Computed values

GaInCu2SeS3 in Cm, no. 8; PBEsol; Voigt–Reuss–Hill shear modulus: 29.96 GPa; polycrystalline Young's modulus (Hill): 79.68 GPa; highest zone-center phonon frequency of the computed cell: 344.7 1/cm; mixing energy relative to Cu2InGaS4 and Cu2InGaSe4 in the I-42m structure: 3.417 meV per atom; Poisson's ratio (Hill): 0.330; speed of sound (longitudinal, polycrystalline): 4.860 km/s
Al2YS3 in P-3m1, no. 164; TM; formation enthalpy: -1.03 eV/atom